DFT results

[r²SCAN+rVV10] rubidium sodium cerium selenide Rb3NaCe2Se6 (C2/m, no. 12): mean Rb Bader volume = 28.7 Å³, mean Na Bader volume = 10.0 Å³, mean Ce Bader volume = 19.8 Å³, mean Se Bader volume = 40.2 Å³
[DFT-r2SCAN] strontium tantalum niobium oxide SrTa2Nb2O6 (P4/mmm, no. 123): mean Sr Bader volume = 16.8 Å³, mean Ta Bader volume = 11.7 Å³, mean Nb Bader volume = 13.2 Å³, mean O Bader volume = 12.2 Å³